crystal  space group  case  theory  remark  result
orthorhombic FeCoSi(010) surface  Pnma, #62  thickness t = 3.7 Å  HISS  doubtful  work function 4.35 eV
orthorhombic ZrPdIn₂(001) surface  Cmcm, #63  thickness t = 10.4 Å  PBEsol  -  density of states within about 0.2 eV of the Fermi level 0.650 states/eV per atom
orthorhombic LaBiO₂IBr  Imm2, #44  -  rev-vdW-DF2  -  volume 24.0 Å³/atom
rhombohedral Hf₂V₃Fe  R-3m, #166  Ta_{Hf}, 1/8 substitution  LAK  -  density of states within about 0.4 eV of the Fermi level 0.877 states/eV per atom
Hf2CSb  R-3m  (11-20) surface, 10.1 Å film  r2SCAN+rVV10  -  work function 4.20 eV
tetragonal Ag₂HgGeSe₄(100) surface  I-42m, #121  thickness t = 14.7 Å  PBEsol  -  electron affinity 5.29 eV
tetragonal TaMo₂C₂  P4/mbm, #127  -  PET-MAD-S 1.6 (machine-learned potential)  -  bulk modulus 283 GPa
Ca2IrRhGe4  Amm2  Zn substituting for Ge (next to 1 Ge, 2 Ir and 1 Rh), 1 in 16  r2SCAN+SOC  -  density of states within about 0.4 eV of the Fermi level 0.386 states/eV per atom
cubic TiMnCoGa  F-43m, #216  neutral Ga_{Ti}, supercell size: 32 atoms  r2SCAN  doubtful  density of states within about 0.4 eV of the Fermi level 0.681 states/eV per atom; spin polarisation near the Fermi level -33.90 %; net spin moment of the cell 35.48 μB; largest spin moment on one atom 3.613 μB
rhombohedral Ni₅O₈  R-3m, #166  -  LDA  -  density of states within about 0.4 eV of the Fermi level 0.567 states/eV per atom; largest spin moment on one atom 0.000 μB
Ti5Rh3  P4/mmm  Ta substituting for Ti (site 1 of 3), 1 in 20  MACE-MPA-0 (machine-learned potential)  -  substitution energy 0.94 eV
LaGaAl3  I4mm  (100) surface, 10.6 Å film  HSE06  -  calculated band gap 0.00 eV
orthorhombic In₂VO₅(001) surface  Cmcm, #63  thickness t = 10.3 Å  HSE06  -  net moment 0.12 μB/atom
ScFeCo2C  P4/mmm  -  HSE06  -  density of states within about 0.4 eV of the Fermi level 0.212 states/eV per atom; spin polarisation near the Fermi level -2.45 %; largest spin moment on one atom 2.477 μB
ZnGaAlSe3Te  P1  As substituting for Te, 1 in 5  DD-r2SCANH  -  calculated widest gap near the Fermi level 1.684 eV; calculated gap between filled and empty levels 1.684 eV; net spin moment of the cell 1 μB; largest spin moment on one atom 0.440 μB
cubic ScRhNiZn  F-43m, #216  Fe_{Ni}, 1/8 substitution  r2SCAN+rVV10  -  substitution energy 1.38 eV
tetragonal TiCo₂Al₅  I4/mmm, #139  -  HSE06  -  density of states within about 0.4 eV of the Fermi level 0.278 states/eV per atom
hexagonal BaNbO₃  P6₃/mmc, #194  vanadium-for-niobium substitution, 1/8 substitution  r2SCAN+D3(BJ)  doubtful: the moment doesn't fit the electron count, so bands are partly filled on this k-mesh  net spin moment of the cell 2.327 μB; largest spin moment on one atom 1.969 μB
delta′-Ti2N  I41/amd  Zr substituting for Ti, 1 in 20  PBEsol  -  density of states within about 0.4 eV of the Fermi level 0.471 states/eV per atom
monoclinic BaVAs₂O₈(100) surface  C2/m, #12  thickness t = 12.3 Å  r2SCAN  -  mean distance to the nearest neighbour 1.771 Å; distance between the film's outermost nuclei 11.91 Å; shortest distance between two atoms 1.578 Å
B11 TiAu  P4/nmm  Re substituting for Ti, 1 in 16  LDA  doubtful: it includes the strain energy of another functional's geometry  substitution energy 1.57 eV
trigonal BaLa₂Co  P-3m1, #164  -  HSE06  -  elastic constant C33 31.82 GPa; elastic constant C44 5.77 GPa; Poisson's ratio (Hill average) 0.319; longitudinal speed of sound in a polycrystal 2.519 km/s; transverse speed of sound in a polycrystal 1.300 km/s; elastic Debye temperature 129.5 K
VCoNi2Si5  Imm2  (010) surface, 5.7 Å film  SevenNet-l3i5 (machine-learned potential)  -  surface energy 1.62 J/m2
tetragonal Mn₂Cu₂N  P4/mmm, #123  -  LDA  -  density of states within about 0.4 eV of the Fermi level 0.687 states/eV per atom; spin polarisation near the Fermi level -38.22 %; largest spin moment on one atom 3.747 μB